Computed values

PBEsol run on W2Mo(10-10) (space group P-3m1), 7.7 Å film finished: surface energy = 3.79 J/m2